Calculated properties

Formula, Symmetry, experiment, Method, E_form [eV per atom]
ZnLiGe, "P-6m2, hexagonal", -, r2SCAN, -0.28
V2ZnO6, "R3, rhombohedral", -, r2SCAN+rVV10, -2.28
AlO(OH), Pmn21, "AlO(OH) (boehmite, Cmcm): formation enthalpy = -990.4 kJ/mol, or -2.566 eV/atom (298.15 K)", HSE06, -2.36
HfCuCsSe3, "Cmcm, orthorhombic", -, r2SCAN+rVV10, -1.32
Hg3HfSc2C2, "P-3m1, trigonal", -, r2SCAN+rVV10, -0.62
RhSr2H4, "I4/mmm, tetragonal", -, r2SCAN, -0.63
B2 MgLa, "Pm-3m, cubic", formation enthalpy = -17.991 kJ/mol (298 K), r2SCAN, -0.12
LiRh2AgBi2, P-3m1, -, PBE, -0.14
Ga6Ge2SiS3, "I-42d, tetragonal", -, r2SCAN, -0.36
PdCs2C2, "P-3m1, trigonal", -, r2SCAN+rVV10, -0.05
ZnPr2BaS5, "I4/mcm, tetragonal", -, r2SCAN, -2.10
CuPd2H3, "Immm, orthorhombic", -, r2SCAN, -0.02
Mg3SbN, "P6_3/mmc, hexagonal", -, r2SCAN+rVV10, -0.62
TiCdCs2Se4, "Imm2, orthorhombic", -, r2SCAN, -1.33
InSrPO4, "Pnma, orthorhombic", -, r2SCAN+rVV10, -2.58
ICl, "Aem2, orthorhombic", ICl (P21/c): formation enthalpy = -8 kcal/mol (298 K), r2SCAN+rVV10, -0.21
Ca3BN4, Pmmm, -, PBEsol, -0.82
InCu2Hf2, "P4/mbm, tetragonal", -, r2SCAN, -0.27
SnEu2Cl6, "Immm, orthorhombic", -, r2SCAN+rVV10, -2.26
K2NO3I, "R32, rhombohedral", -, r2SCAN, -1.21
Rb2TiO3, P21/m, -, r2SCAN, -2.57
LiVMo3O12, P1, -, r2SCAN+rVV10, -2.20
W2MgCa5O12, "R3, rhombohedral", -, r2SCAN, -3.00
Cd6Au7Ta3, "P4/mmm, tetragonal", -, LDA, -0.17
Y3S2, "P-3m1, trigonal", -, r2SCAN, -1.79
SnSc4CN2, "P3m1, trigonal", -, r2SCAN, -1.40
NbBiPb2O6, "R3, rhombohedral", -, HSE06, -1.65
HgBa2Si, "Fm-3m, cubic", -, r2SCAN, -0.49
CuScC2N4, "R-3m, rhombohedral", -, r2SCAN+D4, -0.48
LiHgS, I4/mmm, -, vdW-DF-cx, -0.63
NbWO2Cl4, P-1, -, r2SCAN+rVV10, -1.84
AuLiNa2Te2, "P-6m2, hexagonal", -, r2SCAN+rVV10, -0.83